DFT results

InAlS3 in R32 was studied in HSE06@PBE, where its calculated band gap equals 2.53 eV.
Ta2MoRu3Si3 in Amm2 was studied in PBE, where its calculated band gap equals 0.00 eV.